Calculations on Pt(111) deposited on HgCdO2(11-1) with r2SCAN+rVV10 (remark: this method failed a lab check: work of separation) yield a work of separation of 1.57 J m-2.

With r2SCAN+rVV10 with HSE06 band edges, we obtain for the SrTiO3(100)/Si(100) heterojunction, coincidence cell 4 a VBO (film relative to the substrate) of -3.03 eV and a CBO (film relative to the substrate) of -0.806 eV. Experiment gives the interface of Si with SrTiO3 a valence band offset of 2.65 eV (Si's edge is the higher, film, depends on oxygen content, XPS) and a conduction band offset of 0 eV (in size, photoemission).